DFT results

- bulk Al2O3 crystal [R-3c], etch reaction 1/2 Al2O3(s) + 3 CH3OH(g) → Al(OCH3)3(g) + 1.5 H2O(g): r²SCAN+rVV10 overall energy of reaction per atom etched 2.46 eV
- a-AlF3, reaction Al* + 3 F* + 3 Ga(NMe2)3(g) → Al vacancy + Al(NMe2)3(g) + 3 GaF(NMe2)2(g) at a top Al atom (originally bonded to 5 F), in-plane supercell area: 1.39 nm2: rev-vdW-DF2//r²SCAN+rVV10 (remark: r2SCAN+rVV10 missed its lab check on which materials etch; one site of one small amorphous model) overall energy of reaction per atom etched 4.63 eV